Formula & Case & Method & Average first-shell Ti–Cl distance [Å] & Average Ti–OH bond length [Å] & ⟨r(Ti–OH2)⟩ [Å] & Number of hydrogen bonds donated to outer-sphere water molecules & Number of HOH···solute hydrogen bonds from the outer waters \\
\hline
[TiCl(OH)$_{3}$(H$_{2}$O)$_{2}$] dissolved in water & octahedral, singlet & B3LYP-D4/C-PCM with 12 explicit outer waters & 2.626 & 1.816 & 2.310 & 6 & 4 \\